Computed values

(221)-oriented Ti$_2$VAl surface (space group Cmcm, no. 63) by r2SCAN meta-GGA -> surface energy 2.06 J/m²
BaLa3Y2ScHfO12 (space group P1), (010) surface by r2SCAN meta-GGA -> surface energy 1.17 J/m²
(210)-oriented barite-type lead chromate surface, without spin polarization by r2SCAN+rVV10 (remark: may be polar) -> surface energy 0.96 J/m²
(100)-oriented Li$_3$Ni$_2$RuO$_6$ surface (space group Fddd, no. 70) by r2SCAN+U -> surface energy 1.13 J/m²
Nb6BiSb (space group Pm-3), (312) surface by r2SCAN meta-GGA -> surface energy 2.10 J/m²
(10-14)-oriented NaF$_3$ surface (space group R-3m, no. 166) by r2SCAN meta-GGA -> surface energy 0.21 J/m²
(100)-oriented Cs$_3$As$_7$ surface (space group F-43m, no. 216) by r2SCAN meta-GGA -> surface energy 0.01 J/m²
(0001)-oriented K$_2$Hg$_3$Sn$_2$ surface (space group R-3m, no. 166) by r2SCAN+rVV10 -> surface energy 0.26 J/m²
(110)-oriented ZnCoSe$_2$ surface (space group P-4m2, no. 115) by r2SCAN+rVV10 -> surface energy 0.77 J/m²
(01-13)-oriented Ta$_2$WC$_3$ surface (space group P-3m1, no. 164) by r2SCAN meta-GGA -> surface energy 1.80 J/m²
(001)-oriented VSCl surface (space group P2$_1$/m, no. 11) by r2SCAN+rVV10 -> surface energy 0.14 J/m²
(001)-oriented VPd$_5$S surface (space group P4/mmm, no. 123) by r2SCAN meta-GGA -> surface energy 0.45 J/m²
ZnInAsTe (space group R3m), (01-12) surface by r2SCAN+rVV10 (remark: may be polar) -> surface energy 0.76 J/m²
Co2TiSi (space group Pnma), (121) surface by r2SCAN meta-GGA (remark: perhaps lowered by a distortion) -> surface energy 2.22 J/m²
(11-2)-oriented CuAu$_3$Te$_4$ surface (space group C2/m, no. 12) by r2SCAN+rVV10 -> surface energy 0.24 J/m²
SrCaFeNbO6 (space group C2/c), (001) surface by r2SCAN meta-GGA -> surface energy 1.18 J/m²
(230)-oriented HgZn$_3$S$_4$ surface (space group Pmn2$_1$, no. 31) by r2SCAN meta-GGA -> surface energy 0.40 J/m²
(20-23)-oriented MoRe$_4$C$_3$ surface (space group P-6m2, no. 187) by r2SCAN meta-GGA -> surface energy 3.82 J/m²
(001)-oriented Mg$_3$V$_7$Si$_5$O$_{20}$ surface (space group C2/m, no. 12) by r2SCAN+U -> surface energy 1.84 J/m²
(210)-oriented Mg$_3$GePo$_4$ surface (space group Pm-3m, no. 221) by r2SCAN meta-GGA -> surface energy 0.34 J/m²
(100)-oriented boron sulfide surface (space group I2$_1$3, no. 199) by r2SCAN meta-GGA -> surface energy 0.08 J/m²
TaVS6 (space group P-1), (012) surface by r2SCAN meta-GGA (remark: perhaps lowered by a distortion) -> surface energy 0.11 J/m²
(100)-oriented HgSnAs$_2$ surface (space group I-42d, no. 122) by r2SCAN+rVV10 (remark: perhaps lowered by a distortion) -> surface energy 0.57 J/m²
(211)-oriented CsCl-type rubidium fluoride surface by r2SCAN meta-GGA -> surface energy 0.30 J/m²